1. amorphous InGaZnO4 of low density (5.24 g/cm³), O atom (bonded to 2 In and 2 Ga; 2.97 Å from the defect) at an O vacancy holding one H (charge +1; as H on metal; the missing O was bonded to 2 Ga and 1 Zn; nearest metals Ga at 1.9 Å, Zn at 2.7 Å, Ga at 3.1 Å, Zn at 3.2 Å and Ga at 3.3 Å): r2SCAN (remark: not checked against measurements; a learned potential made the glass; without the cell's charged background, about 0.2 eV higher per unit of positive charge; with the core hole its sign may differ) O 1s BE shift (initial state only) vs. mean O BE of the defect-free film 0.38 eV, initial-state O 1s core-level binding energy shift relative to the same atom in the defect-free structure 0.07 eV